First-principles data

r²SCAN predicts that YCoHfN3 (space group Pmmn) (remark: the magnetic order is undecided) has a maximum atomic magnetic moment μ_max of 0.97 μB, a magnetisation μ_0M of 0.18 T, an absolute spin polarisation at the Fermi level of 74 % and an E(lowest non-FM order) − E(FM) of 0.0 meV per magnetic atom.

r²SCAN+rVV10 gives YPSe3 (space group Pnma) a mass density of 4.49 g/cm^3, a formation energy with respect to competing phases of 126 meV/atom and a cohesive energy E_c of 4.23 eV atom⁻¹.

r²SCAN+U gives BaLaV2O6 (space group I-4m2) a total magnetic moment per atom of 0.0 μ_B/atom.

diffusion Monte Carlo on cohesion (with LDA's fixed nodes) predicts that Cs4(OCN)Cl3 (space group I4mm) has an E_coh (DMC) of 4.00 eV atom⁻¹.

r²SCAN+U+rVV10 gives CaCu3Tc4O12 (space group Im-3) an average volume per atom of 10 Å³ per atom.

r²SCAN predicts that PbFe4PoO9 (space group Pmc2_1) has a mass density of 6.35 g/cm^3, a formation energy with respect to competing phases of 35 meV/atom and a cohesive energy E_c of 4.76 eV atom⁻¹.

r²SCAN gives La3Th4Ga3 (space group Im-3m) a ΔE_f of -0.2 eV atom⁻¹.

r²SCAN+rVV10 gives Ni4Pd (space group Cm) a total magnetic moment per atom of 0.7 μ_B/atom.